Simulation summary

Calculations on Ca8Mg4Pd11AuAs16 in #119 with r²SCAN yield a cell parameter a of 8.523 Å and a c of 21.76 Å.